Computed values

AuCdSn2 in P-3m1
functional: PBEsol
atomic volume: 24.5 Å³/atom